crystal, space group, system, method, remark, result
CuScTe2, I-42d, -, DFT (r2SCAN), doubtful, orientationally averaged effective hole mass (harmonic average) 1.951 m0
orthorhombic V₂WO₈, Cmm2, "(001) in-plane biaxial strain of +1%, no out-of-plane cell relaxation", DFT (r2SCAN), -, orientationally averaged effective hole mass (harmonic average) 1.915 m0; energy difference ΔE with respect to the unstrained lattice 3.422 meV atom⁻¹; mean biaxial stress (tension positive) 4.674 GPa
triclinic PBr₂, P1̄, -, rev-vdW-DF2, -, orientationally averaged effective hole mass (harmonic average) 1.300 m0
tetragonal CaTiPb₂O₆, P4mm, "(001) in-plane biaxial strain of +1.5%, no out-of-plane cell relaxation", GLLB-SC, -, orientationally averaged effective hole mass (harmonic average) 0.909 m0
monoclinic C₈H₁₈N₂Se₄, C2/m, at the lattice parameters of C₈H₁₈N₂S₄, mBEEF, -, orientationally averaged effective hole mass (harmonic average) 3.219 m0
monoclinic H₂CdF₄, C2/m, under 2.5 GPa pressure, TASK, -, orientationally averaged effective hole mass (harmonic average) 3.054 m0
K2PbGe2Te4, C2/m, -, DFT (r2SCAN), doubtful, orientationally averaged effective hole mass (harmonic average) 0.317 m0
tetragonal Sr₂FeAsO₆, I4/m, ferromagnetic order, DFT-PBEsol, doubtful: the gap is so narrow that the bands may be inverted, orientationally averaged effective hole mass (harmonic average) 0.730 m0
Cd2Zn2Se3Te, C2, -, DFT (r2SCAN), -, orientationally averaged effective hole mass (harmonic average) 0.249 m0
orthorhombic C₂H₄S₂, Pna2₁, sheared by +2.25% between the [010] and [100] axes, r²SCAN+D3(BJ), -, orientationally averaged effective hole mass (harmonic average) 2.834 m0; shear stress component 0.044 GPa
trigonal Na₂PbMnP₂O₈, P3̄m1, -, DFT-PBEsol, doubtful, orientationally averaged effective hole mass (harmonic average) 2.911 m0
CsTaCl6, C2/m, -, vdW-DF-C09, doubtful: it relaxed to a cell whose proportions differ from the given one's by over 8%, orientationally averaged effective hole mass (harmonic average) 1.263 m0
C6H2F4O2, P21/c, -, rVV10, doubtful, orientationally averaged effective hole mass (harmonic average) 8.133 m0
trigonal Zn₄S₂SeTe, P3m1, under uniaxial strain of +2% in the [0001] direction, GLLB-SC, -, orientationally averaged effective hole mass (harmonic average) 0.303 m0
orthorhombic C₈O₄Te₂, Pnnm, -, r²SCAN+D3(BJ), -, orientationally averaged effective hole mass (harmonic average) 0.650 m0
trigonal In₃Al₃P₄As₂, P3m1, "(0001) biaxial strain, ε = +2%", MS0, -, orientationally averaged effective hole mass (harmonic average) 0.269 m0; energy difference ΔE with respect to the unstrained lattice 9.016 meV atom⁻¹; mean biaxial stress (tension positive) 3.043 GPa